First-principles data

When oxygen interstitial defect in a-In-Zn-O, In/Zn = 1/1 (at a site where it rests at charge 0 as a peroxide ion, with O bonded to Zn at 2.04 Å, In at 2.19 Å, In at 2.21 Å, and O bonded to Zn at 2.16 Å, In at 2.23 Å, Fermi level at the conduction band minimum, against ½O2) is calculated with HSE06 (remark: a learned potential made the glass; not checked against measurements, and a related check on crystals missed; a single hole may be bound too weakly; one site in one model), the defect formation energy, q = -1 is 0.38 eV.
We ran r2SCAN+rVV10 on coherently strained Co on Zn(0001) (1 ML thick) and found that its vacuum level relative to the Fermi level is 5.33 eV, its min. distance, first deposited layer to substrate zinc atoms is 2.58 angstrom, its mean Bader charge per first-layer atom is -0.04 e, its absolute value of the Hirshfeld-projected spin moment per atom, top layer is 1.85 Bohr magnetons and its surface d-band center vs. EF, top layer is -1.66 eV.
When the gas-phase ion-pair formation e⁻ + CF3C≡CH → CF3⁺ + C2H⁻ + e⁻ (parent molecule: 3,3,3-trifluoropropyne) is calculated with CCSD(T)//ωB97X-D3(BJ) (remark: not checked against measurements), the 0 K thermochemical threshold energy is 11.40 eV.
We ran r2SCAN on a Ga atom (bonded to 5 O at 1.90 to 1.99 Å) in amorphous 2:1:1 indium-gallium-zinc oxide (non-defective cell, melt-quench realization 2) (remark: such values missed their lab check; a learned potential made the glass) and found that its NQCC C_Q for Ga-71 is 11.4 MHz and its electric field gradient asymmetry parameter is 0.76.
We ran rev-vdW-DF2 on Co(0001) with adsorbed CHCCHCO and found that its change in zero-point energy upon adsorption is 0.03 eV, its sum of net atomic Bader charges over the adsorbate is -1.25 e, its ΔWF on adsorption, 0.85 nm² per adsorbate is -0.35 eV and its highest adsorbate normal-mode frequency (harmonic approximation) is 3033 1/cm.
We ran r2SCAN+SOC + Boltzmann transport with a constant mean free path on Pt3Zr5 (P63/mcm, no. 193) (cell and coordinates from the r²SCAN meta-GGA) (remark: the same calculation in r2SCAN missed its lab check; may not be converged; so anisotropic that a polycrystal's value can lie far from the mean) and found that its ordinary low-field Hall coefficient RH for B ∥ a at 295 K (negative for electrons) is -2.60 ×10⁻¹⁰ m³/C, its RH (ordinary, B → 0, B ∥ c, T = 295 K, negative if electron-like) is 3.67 ×10⁻¹⁰ m³/C and its direction-averaged ordinary low-field Hall coefficient RH at 295 K (negative for electrons) is -0.510 ×10⁻¹⁰ m³/C.
We ran r2SCAN+rVV10 on Hf0.5Zr0.5O2 in the tetragonal P42/nmc structure with Ga replacing 6.25% of the cations, charge-balanced by vacancies on 1.56% of the O sites (Hf15Zr15Ga2O63 SQS supercell, one configuration, matched to the polar phase's (001) plane at -2% biaxial strain, own lowest-energy orientation) (remark: the tetragonal cell is distorted, and is tetragonal only on average) and found that its mean Ga charge state from Bader partitioning, positive for electron loss is 1.99 e, its mean Hf charge state from Bader partitioning, positive for electron loss is 2.73 e, its mean Zr charge state from Bader partitioning, positive for electron loss is 2.69 e and its mean O charge state from Bader partitioning, positive for electron loss is -1.35 e.
We ran r2SCAN+rVV10 on the reaction HF(g) → F(surface) + 1/2 H2(g) on initially bare Ge(100), with buckled dimers (p(2×2)), after adsorbing 7.8 F per nm² (1.28 nm² cell) (remark: this method missed its lab check on metals; a rebuilt layer, which a real surface needn't reach) and found that its mean reaction energy between zero coverage and this coverage is -0.88 eV.